Calculated properties

a-SiO$_2$ surface at a coverage of 4.1 OH/nm², band of the bend of CH bonded to two C (mixed with the C-C stretch of CH bonded to two C; the 2nd highest in wavenumber of 6 such; one mode per cell) at the reacting site after the step O-H* + SiPh(OMe)3 → O-SiPh(OMe)2* + MeOH, supercell cross-section 1.5 nm²
functional: r2SCAN+rVV10
remark: such values missed their lab check in r2SCAN+rVV10; one small patch, and a learned potential made the glass; the product may have lower forms
wave number (harmonic): 1458 cm^-1

Si, defect pair of interstitial nitrogen and substitutional carbon, charge -1, Cs symmetry, local vibrational mode: the 3rd highest of 5
functional: r²SCAN
wave number within the harmonic approximation: 655 cm^-1
harmonic wavenumber for a supercell of 64 lattice sites with single-k-point sampling: 655 cm^-1
harmonic vibrational frequency with the defect's ¹⁴N replaced by ¹⁵N: 653 cm^-1
harmonic vibrational wavenumber after ¹²C → ¹³C isotopic substitution of the defect's C: 650 cm^-1